Computed values

Formula & Space group & Case & Method & Result \\
\hline
As₂PBr & #156 & - & PBE+D3(BJ) & volume 21.3 Å³ per atom \\
Cs4MnAs2Cl12 & R-3m & - & PET-OMat-S+D3(BJ) (machine-learned potential) & bulk modulus 17 GPa \\
SnGe₃Si₂N₈ & #6 & uniaxial [100] strain of -1% & PBEsol & calculated smallest direct gap 2.167 eV \\
Al₄Te₂SeS & #156 & - & PBE+D3(BJ) & hole mass (harmonic mean over directions) 0.398 m_e \\